First-principles data

Sc2HfN in C2/m | DFT-r2SCAN | E_form -1.09 eV per atom
Cu3SF in Amm2 | r²SCAN+rVV10 | E_form -0.51 eV per atom
Mn2Co3Ga in R-3m | DFT-r2SCAN | E_form -0.17 eV per atom
Nb5Co4Ge in Cm | DFT-r2SCAN | E_form -0.19 eV per atom
CoScZrO5 in P21/c | r²SCAN+U | E_form -3.01 eV per atom
BiCl in P-3m1 | optB86b-vdW | E_form -0.50 eV per atom; vs experiment: BiCl (phase not stated): formation enthalpy = -131 kJ/mol (298 K)
GeV2S7 in P1 | r²SCAN+rVV10 | E_form -0.71 eV per atom
TaNSe in Pmmn | B3LYP | E_form -1.05 eV per atom
Pt3Se2 in C2/m | r²SCAN+rVV10 | E_form -0.24 eV per atom
Cu3Si3B2 in P1 | DFT-r2SCAN | E_form 0.07 eV per atom
Ni2Al2O5 in P-1 | r²SCAN+U | E_form -2.42 eV per atom
MgRu2O5 in P21/c | DFT-r2SCAN | E_form -1.56 eV per atom
SrRu2Te5 in P21/c | r²SCAN+rVV10 | E_form -0.69 eV per atom
Hf3WN6 in P2221 | DFT-r2SCAN | E_form -1.47 eV per atom
CaF2 in P4/nmm | DFT-r2SCAN | E_form -4.15 eV per atom; vs experiment: CaF2 (Fm-3m): formation enthalpy = -290.2 kcal/mol (298 K)
Nb5MoBiSb in Pmm2 | DFT-r2SCAN | E_form -0.15 eV per atom
Y2MoO5 in P4/m | DFT-HSE06 | E_form -3.07 eV per atom
EuPtTiTe5 in Pm | DFT-r2SCAN | E_form -0.83 eV per atom
Cr2RuS5 in Pmn21 | r²SCAN+rVV10 | E_form -0.86 eV per atom
Li7SbSe2 in I4/mmm | DFT-r2SCAN | E_form -1.13 eV per atom
IrS2 in Pnma | r²SCAN+rVV10 | E_form -0.53 eV per atom; vs experiment: formation enthalpy = -138 kJ/mol, or -0.4768 eV/atom
Fe3Co2Al3 in R3m | DFT-r2SCAN | E_form -0.25 eV per atom
Zr6SnSi2 in P21/m | DFT-r2SCAN | E_form -0.68 eV per atom
Fe8GaGe2 in Immm | DFT-r2SCAN | E_form 0.01 eV per atom
MgBeTe2 in Pna21 | r²SCAN+rVV10 | E_form -0.71 eV per atom
Ti9N in C2/m | DFT-r2SCAN | E_form -0.40 eV per atom
Y4GaN5 in Cmcm | DFT-r2SCAN | E_form -1.51 eV per atom
Cu2SnPS4F in P21/c | r²SCAN+rVV10 | E_form -0.70 eV per atom
Cu2HfRuS5 in Pnma | r²SCAN+rVV10 | E_form -0.80 eV per atom
Zn2GaO2(AsO4) in Cmcm | r²SCAN+rVV10 | E_form -1.72 eV per atom
MnPdTeO6 in P312 | r²SCAN+U | E_form -1.22 eV per atom
Sb2Se3 in Cmce | SCAN | E_form -0.23 eV per atom; vs experiment: Sb2Se3 (phase not stated): formation enthalpy = -133 kJ/mol (298.15 K, derived from enthalpy of mixing at 935 K, liquid mixing calorimetry)